Simulation summary

* ThSi2-type YSi$_2$, Pt substitutional on Si (PtSi), 1/20 substitution: vdW-DF3-opt1 mean density of states in a window of roughly ±0.4 eV centred on E$_F$ 0.422 states/eV per atom
* IrCoPbO$_6$ [P312]: DFT-LDA mean density of states in a window of roughly ±0.4 eV centred on E$_F$ 0.690 states/eV per atom
* LiTcF6 [Fm-3m], neutral Tc-on-Li antisite, 32-atom cell: OFR2 (remark: doubtful: the average over energy may be far from the value at the Fermi level itself, and can even change the other way) mean density of states in a window of roughly ±0.4 eV centred on E$_F$ 0.910 states/eV per atom
* VAgGa [P4/nmm], Ti substitutional on vanadium ($\mathrm{Ti_{V}}$), 1/8 substitution: HSE06 hybrid DFT mean density of states in a window of roughly ±0.4 eV centred on E$_F$ 0.321 states/eV per atom